DFT results

OH-terminated amorphous SiO$_{2}$ (4.1 OH nm⁻²), (benzene)(1,3-cyclohexadiene)ruthenium adsorbed on a full inhibitor layer of acetic acid (bound by AcOH + OH* → C2H3O2* + H2O; 3.4 per nm²), less one molecule per cell,, 1.45 nm² cell by HSE06-D3(BJ)//r2SCAN+rVV10 (remark: not checked against measurements; one patch of a glass that a learned potential made; the slab has a lower form) -> molecular adsorption energy (negative if bound) -0.80 eV